When Mg3Sc2Si3O12 (space group Pnma) is calculated with an optimally tuned hybrid (PBE-based), the calculated difference between the minimum direct gap and the fundamental gap with the optimally tuned hybrid functional is 0.00 eV, the SR exact-exchange weight from optimal tuning is 35.9 % and the Wannier spread Ω of the orbital used for tuning is 0.85 Å².